Simulation summary

NaGd(SO4)2·H2O [P3221] | hybrid DFT (HSE06) | electronic permittivity: 2.50 | refractive index: 1.58 | birefringence: 0.050 | reflectance below the gap: 0.051 | electronic polarisability: 13.9 Å³ per formula unit
As4SiSnZn2 [I-4] | DFT (r2SCAN) | vibrational free energy (50 K): 34 meV/atom | vibrational free energy (100 K): 30 meV/atom | vibrational free energy (200 K): 11 meV/atom | vibrational free energy (298 K): -18 meV/atom | vibrational free energy (600 K): -149 meV/atom | vibrational free energy (1000 K): -383 meV/atom
GeHgTe4Tl2 [I-42m], conduction-band electrons | HSE06+SOC | Seebeck coefficient at 300 K (doping 1e+18 per cm³): -370 μV/K | Seebeck coefficient at 300 K (doping 1e+19 per cm³): -184 μV/K | Seebeck coefficient at 300 K (doping 1e+20 per cm³): -64 μV/K | Seebeck coefficient at 300 K (doping 1e+21 per cm³): -32 μV/K
AgAuF6 [R-3], conduction-band electrons | HSE06+SOC | Seebeck coefficient at 600 K (doping 1e+18 per cm³): -750 μV/K | Seebeck coefficient at 600 K (doping 1e+19 per cm³): -552 μV/K | Seebeck coefficient at 600 K (doping 1e+20 per cm³): -354 μV/K | Seebeck coefficient at 600 K (doping 1e+21 per cm³): -164 μV/K
N4SiSnZn2 [I-4] | DFT (r2SCAN) | nearest neighbours (Si–N): 1.76 Å | nearest neighbours (Zn–N): 2.03 Å | nearest neighbours (Sn–N): 2.05 Å
S2Sb [C2/m] | r2SCAN+SOC (remark: The undoped crystal's own electrons and holes change the coefficient by 10 μV/K or more up to 10¹⁹ per cm³ at 900 K, and the second set's often at heavier doping and lower temperature too. Those values hang on the gap, and on giving electrons and holes the same relaxation time. r2SCAN usually makes a gap too narrow. HSE06 gives these bands a gap of 1.34 eV) | undoped conductivity over relaxation time (best conducting, 600 K): 0.0022 ×10¹⁸ per Ω m s | undoped conductivity over relaxation time (best conducting, 900 K): 0.10 ×10¹⁸ per Ω m s | undoped conductivity over relaxation time (second, 600 K): 0.0010 ×10¹⁸ per Ω m s | undoped conductivity over relaxation time (second, 900 K): 0.040 ×10¹⁸ per Ω m s | undoped conductivity over relaxation time (third, 600 K): 0.00087 ×10¹⁸ per Ω m s | undoped conductivity over relaxation time (third, 900 K): 0.032 ×10¹⁸ per Ω m s
Al2Te6Zn3 [R3], conduction-band electrons | r2SCAN+SOC | Seebeck coefficient at 300 K (doping 1e+18 per cm³): -626 μV/K | Seebeck coefficient at 300 K (doping 1e+19 per cm³): -430 μV/K | Seebeck coefficient at 300 K (doping 1e+20 per cm³): -243 μV/K | Seebeck coefficient at 300 K (doping 1e+21 per cm³): -81 μV/K
Cs2MoS4 [Pnma] | r2SCAN+rVV10 and r2SCAN | strongest infrared line: 484 cm-1 | strongest infrared line's intensity: 398 km/mol | total infrared intensity: 1281 km/mol | highest polar longitudinal frequency: 509 cm-1
LaPS [Pnma] | DFT (r2SCAN) | mean phonon frequency: 190 cm-1 | Debye temperature of the mean phonon frequency: 364 K | widest phonon gap: 0 cm-1 | zero point energy: 35.3 meV/atom | isochoric specific heat at 298 K: 0.343 J/(g K)
CaO6SnTi2 [Amm2] | DFT (r2SCAN) | highest polar longitudinal frequency: 891 cm-1
YMoO4 [C2/c] | PBEsol+U | strongest infrared line: 646 cm-1 | strongest infrared line's intensity: 1501 km/mol | total infrared intensity: 7156 km/mol | highest polar longitudinal frequency: 819 cm-1
Ag2MnS4Si [I-42m] | r2SCAN and HSE06 | largest shear thickness coupling k2: 4.4 % | largest clamped film e31f: 0.31 C/m² | largest harvesting figure: 1.4 GPa
LaMgSi2 [I41/amd] | DFT (r2SCAN) | rms displacement along one axis at 298 K (La): 0.074 Å | rms displacement along one axis at 298 K (Mg): 0.096 Å | rms displacement along one axis at 298 K (Si): 0.083 Å
C14H10Li2O6 [P21/c] | r2SCAN+rVV10 (remark: without LO-TO splitting) | top optical phonon: 3506 cm-1
La2B4O9 [P-1], at 300 K | DFT (r2SCAN) | cubic forces at classical thermal displacements percent of harmonic: 12 | four phonon percent of heat carrying phonons scattering: 3 | tunnelling percent of conductivity: 6
Ba2O6SeSr [Fm-3m], at 600 K | DFT (r2SCAN) | lattice thermal conductivity: 1.7 W/(m K) | isotopically pure lattice thermal conductivity: 1.7 W/(m K) | lattice thermal conductivity in 100 nm grains: 1.6 W/(m K) | lattice thermal diffusivity: 0.64 mm²/s | isochoric heat capacity: 2.64 MJ/(m³ K) | heat capacity weighted anharmonic linewidth percent of frequency: 5.8